When Ba2SrMgO (P4/mmm) is calculated with r2SCAN+rVV10, the density of states within about 0.4 eV of the Fermi level is 0.746 states/eV per atom. When substitutional Cu on the Zn site in intermetallic LaPt₄Zn (Cmmm, orthorhombic) (1 in 6) is calculated with hybrid DFT (HSE06), the density of states within about 0.4 eV of the Fermi level is 0.339 states/eV per atom. When a neutral Ba vacancy (site 1 of 2) in Ba₃CaSn₂O₉ (barium calcium tin oxide) (P-3m1, trigonal) (30-atom cell) is calculated with DFT (r2SCAN), the density of states within about 0.4 eV of the Fermi level is 0.947 states/eV per atom. When substitutional Bi on the As site in Zr₃Ti₃SiAs₂ (P31m, trigonal) (1 in 6) is calculated with DFT (r2SCAN), the density of states within about 0.4 eV of the Fermi level is 0.543 states/eV per atom. When TiVNi₂Si₃Ge (C2/m, monoclinic) is calculated with DFT (LDA), the density of states within about 0.4 eV of the Fermi level is 0.637 states/eV per atom. We ran DFT (LDA) on intermetallic Sr₅Au₂Sn₅ (C2/m, monoclinic) and found that its density of states within about 0.4 eV of the Fermi level is 0.559 states/eV per atom. We ran DFT (LDA) on substitutional Br on the I site in AgCu₂I₄ (silver copper iodide) (I-4, tetragonal) (1 in 20) and found that its density of states within about 0.4 eV of the Fermi level is 0.756 states/eV per atom. When Cd substituting for Sb in Cu3SbS4 (Pmn21) (1 in 4) is calculated with r2SCAN+D3(BJ), the density of states within about 0.4 eV of the Fermi level is 0.419 states/eV per atom.